First-principles data

At the r2SCAN+U level, SrCa7Mn7TiO23 [P1] shows a stiffness coefficient c45 of 4.1 GPa, a stiffness coefficient c46 of 0.8 GPa and a stiffness coefficient c56 of 0.0 GPa.

According to DFT-r2SCAN, Sr12Sn4N3 [P4/mmm] has a Sr–N nearest-neighbor distance of 2.40 Å and a Sr–Sn nearest-neighbor distance of 3.60 Å.

According to r2SCAN+rVV10, NaBa3US6 [R-3c] has an ab-plane effective electron mass of 4.3 m_e and a conduction-band effective mass along c of 3.9 m_e.

At the DFT-r2SCAN level, LaPt3Ga4 [P4/mmm] shows a wavelength of the reflectance dip of 440 nm and a reflectivity at the bottom of the spectral dip of 40 %.

According to r2SCAN+rVV10, TaSeS [P-3m1] has a R(450 nm) of 32 %, a R(550 nm) of 29 %, a R(633 nm) of 29 % and a R(650 nm) of 28 %.

At the DFT-r2SCAN level, Mg2NiGe2 [C2/m] shows a stiffness coefficient c44 of 23.3 GPa, a stiffness coefficient c55 of 66.0 GPa, a stiffness coefficient c66 of 26.2 GPa, a stiffness coefficient c15 of 5.8 GPa, a stiffness coefficient c25 of 13.0 GPa and a stiffness coefficient c35 of -2.0 GPa.

According to r2SCAN+rVV10, La4As3 [I-43d] has an average Bader charge of La of 1.34 e and an average Bader charge of As of -1.79 e.

According to r2SCAN+U, K4YPu3O12 [P-1] has a net spin moment of 0.00 μ_B/atom.

At the r2SCAN+rVV10 level, UTe2Br2 [P-1] shows an electron effective mass at 9° from the c axis of 4.0 m_e, an electron effective mass at 6° from [1−10] of 31 m_e and an electron effective mass at 3° from [11−1] of 45 m_e.

At the DFT-r2SCAN level, the Mössbauer signal from 119Sn nuclei in BaRhSn3 [I4mm] shows a mean isomer shift δ with respect to CaSnO3 or SnO2 of 2.16 mm/s.

At the DFT-r2SCAN level, CaHfNi2Al4 [Amm2] shows an orbital-resolved DOS at EF for Ca 3d (eV⁻¹ per Ca atom) of 0.35, an orbital-resolved DOS at EF for Hf 5d (eV⁻¹ per Hf atom) of 1.01, an orbital-resolved DOS at EF for Ni 3d (eV⁻¹ per Ni atom) of 0.32 and an orbital-resolved DOS at EF for Al 3p (eV⁻¹ per Al atom) of 0.30.

According to r2SCAN+U, BiMn3(BO3)4 [C2] has an average Bader charge of Bi of 2.08 e, an average Bader charge of Mn of 1.92 e, an average Bader charge of B of 2.42 e and an average Bader charge of O of -1.46 e.

At the DFT-r2SCAN level, V2Rh3Pt3 [P-6m2] shows an orbital-resolved DOS at EF for V 3d (eV⁻¹ per V atom) of 0.81, an orbital-resolved DOS at EF for Rh 4d (eV⁻¹ per Rh atom) of 0.91 and an orbital-resolved DOS at EF for Pt 5d (eV⁻¹ per Pt atom) of 0.65.

At the DFT-r2SCAN level, MnNiPdAl [I-4m2] shows an electric field gradient (EFG) Vzz at aluminum nuclei of 0.03 ×10²¹ V/m².

At the DFT-r2SCAN level, Hf2Rh9Sn [P4/mmm] shows a stiffness coefficient c11 of 334 GPa, a stiffness coefficient c12 of 180 GPa, a stiffness coefficient c13 of 186 GPa, a stiffness coefficient c33 of 327 GPa, a stiffness coefficient c44 of 146 GPa and a stiffness coefficient c66 of 143 GPa.

At the r2SCAN+rVV10 level, Y4SiSbSe2 [P2/m] shows an orbital-resolved DOS at EF for Y 4d (eV⁻¹ per Y atom) of 0.37, an orbital-resolved DOS at EF for Si 3p (eV⁻¹ per Si atom) of 0.094, an orbital-resolved DOS at EF for Sb 5s (eV⁻¹ per Sb atom) of 0.002, an orbital-resolved DOS at EF for Sb 5p (eV⁻¹ per Sb atom) of 0.078 and an orbital-resolved DOS at EF for Se 4p (eV⁻¹ per Se atom) of 0.050.

At the DFT-r2SCAN level, CsRbF3 [Cm] shows an electron density-of-states effective mass of 6.5 m_e, a NC (300 K) of 4.2e+20 cm⁻³, a hole effective mass mp* of 31 m_e, a mdh* of 35 m_e, an effective DOS Nv (T = 300 K) of 5.2e+21 cm⁻³ and a separation of the two highest valence bands in the VBM spin channel of 0.00 eV.

At the DFT-r2SCAN level, MnNi3Ga2 [P4/mmm] shows a Mn 3d electron count per atom (filled states) of 5.6, an occupied Mn 3d band centre relative to EF of -2.96 eV, a Ni 3d electron count per atom (filled states) of 8.9, an occupied Ni 3d band centre relative to EF of -2.27 eV, a Ga 4s electron count per atom (filled states) of 1.1 and an occupied Ga 4s band centre relative to EF of -7.76 eV.

At the DFT-r2SCAN level, Y4AuC2Sb [P-6m2] shows a R(450 nm) of 56 %, a R(550 nm) of 48 %, a R(633 nm) of 45 % and a R(650 nm) of 44 %.

According to DFT-r2SCAN, HfTiAl2 [P4/mmm] has an absorption cross section per particle volume (C_abs/V) for a small sphere immersed in water, 400 to 700 nm of 16 μm²/μm³ and an absorption cross section per particle volume (C_abs/V) for a small sphere immersed in water, 700 to 1350 nm of 6.8 μm²/μm³.

According to r2SCAN+U, AgZnCoF6 [Cc] has a Co–F nearest-neighbor distance of 1.92 Å, a Zn–F nearest-neighbor distance of 2.01 Å and an Ag–F nearest-neighbor distance of 2.41 Å.

According to DFT-r2SCAN, MgPd3As [C2/m] has an electric field gradient (EFG) Vzz at magnesium nuclei of 0.92 ×10²¹ V/m², an EFG asymmetry parameter η at the Mg site of 0.56, a Mg NQCC (absolute value) of 4.41 MHz, a max. NQR freq. (Mg) of 1.26 MHz, an electric field gradient (EFG) Vzz at arsenic nuclei of 1.81 ×10²¹ V/m² and an EFG asymmetry parameter η at the As site of 0.21.

According to r2SCAN+rVV10, Cs2MgU2Te6 [C2/m] has a mean Cs Bader volume of 40.5 Å3, a mean Mg Bader volume of 7.2 Å3, a mean U Bader volume of 22.8 Å3 and a mean Te Bader volume of 49.0 Å3.

According to DFT-r2SCAN, Y2CoS [Cmcm] has an Y 4d electron count per atom (filled states) of 2.1, an occupied Y 4d band centre relative to EF of -2.66 eV, a Co 3d electron count per atom (filled states) of 7.8, an occupied Co 3d band centre relative to EF of -2.21 eV, a S 3p electron count per atom (filled states) of 4.6 and an occupied S 3p band centre relative to EF of -5.35 eV.